Computed values

r2SCAN+rVV10 predicts that the anatase phase of TiO<sub>2</sub> ((001) film at 0% biaxial strain, space group I41/amd, the ideal anatase cell's axes a ≤ b) (remark: this method missed its lab check; r2SCAN+rVV10 missed a lab check of how strain shifts anatase's soft mode) has a soft-mode frequency along a of 239 cm-1, a soft-mode frequency along b of 239 cm-1, a soft-mode frequency along c of 340 cm-1, a soft-mode share of the ionic permittivity along a of 0.82, a soft-mode share of the ionic permittivity along b of 0.82 and a soft-mode share of the ionic permittivity along c of 1.
DFT (LDA) gives the perovskite compound BaTiO<sub>3</sub> ((001) film at +2% biaxial strain, space group Amm2, pseudocubic axes a ≤ b) (remark: the same calculation in r2SCAN+rVV10 missed its lab check; the cell is polar, so this may be a frozen ferroelectric's response; r2SCAN+rVV10 missed a lab check of how strain shifts anatase's soft mode) a soft-mode frequency along a of 160 cm-1, a soft-mode frequency along b of 160 cm-1, a soft-mode frequency along c of 159 cm-1, a soft-mode share of the ionic permittivity along a of 0.22, a soft-mode share of the ionic permittivity along b of 0.21 and a soft-mode share of the ionic permittivity along c of 0.98.
r2SCAN+rVV10 predicts that perovskite SrTiO3 with 1 Sc for Ti and 1 Ta for Ti in 4 formula units (lowest arrangement found, stress-free, space group P1, pseudocubic axes a ≤ b ≤ c) (remark: this method missed its lab check; functionals disagree on how polar it is; the cell is polar, so this may be a frozen ferroelectric's response; its symmetry isn't settled; omits the quantum motion that keeps real SrTiO3 non-polar) has a soft-mode frequency along a of 89 cm-1, a soft-mode frequency along b of 89 cm-1, a soft-mode frequency along c of 113 cm-1, a soft-mode share of the ionic permittivity along a of 0.19, a soft-mode share of the ionic permittivity along b of 0.18 and a soft-mode share of the ionic permittivity along c of 0.23.
DFT (PBEsol) gives TiO<sub>2</sub> in the rutile structure with Sc on 2 of the Ti sites and 1 O site left vacant in 8 formula units (lowest arrangement found, (110) film at 0% biaxial strain, space group Imm2, the ideal rutile cell's axes a ≤ b) (remark: the same calculation in r2SCAN+rVV10 missed its lab check; for one orientation of the dopants; r2SCAN+rVV10 missed a lab check of how strain shifts anatase's soft mode; undoped rutile TiO2 comes out much too soft) a soft-mode frequency along a of 216 cm-1, a soft-mode frequency along b of 216 cm-1, a soft-mode frequency along c of 259 cm-1, a soft-mode share of the ionic permittivity along a of 0.49, a soft-mode share of the ionic permittivity along b of 0.49 and a soft-mode share of the ionic permittivity along c of 0.31.
DFT (LDA) predicts that the anatase phase of TiO<sub>2</sub> ((001) film strained 50% of the way to the lattice of CaRuO3, space group I41/amd, the ideal anatase cell's axes a ≤ b) (remark: the same calculation in r2SCAN+rVV10 missed its lab check; r2SCAN+rVV10 missed a lab check of how strain shifts anatase's soft mode) has a soft-mode frequency along a of 234 cm-1, a soft-mode frequency along b of 234 cm-1, a soft-mode frequency along c of 349 cm-1, a soft-mode share of the ionic permittivity along a of 0.79, a soft-mode share of the ionic permittivity along b of 0.79 and a soft-mode share of the ionic permittivity along c of 1.
DFT (LDA) gives a superlattice of alternating (001) layers of anatase TiO<sub>2</sub> and ZrO<sub>2</sub> (1 and 1 cation planes in turn, stress-free, space group C2, the ideal anatase cell's axes a ≤ b) (remark: the same calculation in r2SCAN+rVV10 missed its lab check; the cell is polar, so this may be a frozen ferroelectric's response) a soft-mode frequency along a of 105 cm-1, a soft-mode frequency along b of 105 cm-1, a soft-mode frequency along c of 105 cm-1, a soft-mode share of the ionic permittivity along a of 0.51, a soft-mode share of the ionic permittivity along b of 0.51 and a soft-mode share of the ionic permittivity along c of 0.38.
DFT (PBEsol) predicts that a (110) SrTiO<sub>3</sub>/BaTiO<sub>3</sub> perovskite SL (1 and 1 cation planes in turn, stress-free, space group Pm, pseudocubic axes a ≤ b) (remark: the same calculation in r2SCAN+rVV10 missed its lab check; the cell is polar, so this may be a frozen ferroelectric's response; omits the quantum motion that keeps real SrTiO3 non-polar) has a soft-mode frequency along a of 94 cm-1, a soft-mode frequency along b of 94 cm-1, a soft-mode frequency along c of 84 cm-1, a soft-mode share of the ionic permittivity along a of 0.17, a soft-mode share of the ionic permittivity along b of 0.17 and a soft-mode share of the ionic permittivity along c of 0.65.
DFT (PBEsol) predicts that scandium-doped TiO<sub>2</sub> anatase (4 Sc in place of titanium and 2 vacant oxygen sites in 8 formula units) (lowest arrangement found, stress-free, space group C2/m, the ideal anatase cell's axes a ≤ b) (remark: the same calculation in r2SCAN+rVV10 missed its lab check; the anatase cell is partly reconstructed) has a soft-mode frequency along a of 154 cm-1, a soft-mode frequency along b of 317 cm-1, a soft-mode frequency along c of 317 cm-1, a soft-mode share of the ionic permittivity along a of 0.13, a soft-mode share of the ionic permittivity along b of 0.41 and a soft-mode share of the ionic permittivity along c of 0.29.
DFT (PBEsol) gives an anatase cell of 8 TiO<sub>2</sub> units with 2 In and 1 Mo occupying Ti positions (lowest arrangement found, stress-free, space group P1, the ideal anatase cell's axes a ≤ b) (remark: the same calculation in r2SCAN+rVV10 missed its lab check; the cell is polar, so this may be a frozen ferroelectric's response) a soft-mode frequency along a of 144 cm-1, a soft-mode frequency along b of 45 cm-1, a soft-mode frequency along c of 217 cm-1, a soft-mode share of the ionic permittivity along a of 0.10, a soft-mode share of the ionic permittivity along b of 0.24 and a soft-mode share of the ionic permittivity along c of 0.10.
DFT (PBEsol) predicts that rutile TiO2 with 1 Ge for Ti in 8 formula units ((110) film at -2% biaxial strain, space group C2/m, the ideal rutile cell's axes a ≤ b) (remark: the same calculation in r2SCAN+rVV10 missed its lab check; for one orientation of the dopants; r2SCAN+rVV10 missed a lab check of how strain shifts anatase's soft mode; undoped rutile TiO2 comes out much too soft) has a soft-mode frequency along a of 79 cm-1, a soft-mode frequency along b of 79 cm-1, a soft-mode frequency along c of 225 cm-1, a soft-mode share of the ionic permittivity along a of 0.18, a soft-mode share of the ionic permittivity along b of 0.18 and a soft-mode share of the ionic permittivity along c of 0.30.
r2SCAN+rVV10 predicts that an anatase cell of 8 TiO<sub>2</sub> units with 3 Ga and 3 Ta occupying Ti positions (one quasi-random cell, stress-free, space group P1, the ideal anatase cell's axes a ≤ b) (remark: this method missed its lab check) has a soft-mode frequency along a of 503 cm-1, a soft-mode frequency along b of 233 cm-1, a soft-mode frequency along c of 469 cm-1, a soft-mode share of the ionic permittivity along a of 0.16, a soft-mode share of the ionic permittivity along b of 0.10 and a soft-mode share of the ionic permittivity along c of 0.13.
DFT (PBEsol) gives TiO<sub>2</sub> in the rutile structure with Al on 2 of the Ti sites and 1 O site left vacant in 12 formula units (one quasi-random cell, stress-free, space group P1, the ideal rutile cell's axes a ≤ b) (remark: the same calculation in r2SCAN+rVV10 missed its lab check; the cell is polar, so this may be a frozen ferroelectric's response; undoped rutile TiO2 comes out much too soft) a soft-mode frequency along a of 46 cm-1, a soft-mode frequency along b of 46 cm-1, a soft-mode frequency along c of 72 cm-1, a soft-mode share of the ionic permittivity along a of 0.51, a soft-mode share of the ionic permittivity along b of 0.55 and a soft-mode share of the ionic permittivity along c of 0.29.
DFT (LDA) predicts that (Gd, H) co-doped anatase TiO<sub>2</sub> (1 Gd_Ti + 1 H_i in 8 f.u.) (lowest arrangement found, stress-free, space group P1, the ideal anatase cell's axes a ≤ b) (remark: the same calculation in r2SCAN+rVV10 missed its lab check; the cell is polar, so this may be a frozen ferroelectric's response) has a soft-mode frequency along a of 268 cm-1, a soft-mode frequency along b of 129 cm-1, a soft-mode frequency along c of 356 cm-1, a soft-mode share of the ionic permittivity along a of 0.35, a soft-mode share of the ionic permittivity along b of 0.20 and a soft-mode share of the ionic permittivity along c of 0.29.
r2SCAN+rVV10 predicts that TiO<sub>2</sub> in the rutile structure with B on 2 of the Ti sites and 1 O site left vacant in 12 formula units (lowest arrangement found, stress-free, space group P1, the ideal rutile cell's axes a ≤ b) (remark: this method missed its lab check; the rutile cell is partly reconstructed; the rutile cell can't hold a distortion that may lower it; the cell is polar, so this may be a frozen ferroelectric's response; undoped rutile TiO2 comes out much too soft) has a soft-mode frequency along a of 131 cm-1, a soft-mode frequency along b of 90 cm-1, a soft-mode frequency along c of 120 cm-1, a soft-mode share of the ionic permittivity along a of 0.12, a soft-mode share of the ionic permittivity along b of 0.08 and a soft-mode share of the ionic permittivity along c of 0.11.
DFT (PBEsol) gives a rutile TiO<sub>2</sub>/HfO<sub>2</sub> (001) superlattice (2 and 2 cation planes in turn, stress-free, space group I-4, the ideal rutile cell's axes a ≤ b) (remark: the same calculation in r2SCAN+rVV10 missed its lab check; functionals give different space groups; undoped rutile TiO2 comes out much too soft) a soft-mode frequency along a of 88 cm-1, a soft-mode frequency along b of 88 cm-1, a soft-mode frequency along c of 163 cm-1, a soft-mode share of the ionic permittivity along a of 0.12, a soft-mode share of the ionic permittivity along b of 0.12 and a soft-mode share of the ionic permittivity along c of 0.10.
r2SCAN+rVV10 gives (Sr, F) co-doped rutile TiO<sub>2</sub> with 1 Sr replacing Ti and 2 F replacing O in 8 formula units (lowest arrangement found, stress-free, space group Imm2, the ideal rutile cell's axes a ≤ b) (remark: this method missed its lab check; undoped rutile TiO2 comes out much too soft) a soft-mode frequency along a of 220 cm-1, a soft-mode frequency along b of 220 cm-1, a soft-mode frequency along c of 231 cm-1, a soft-mode share of the ionic permittivity along a of 0.49, a soft-mode share of the ionic permittivity along b of 0.49 and a soft-mode share of the ionic permittivity along c of 0.35.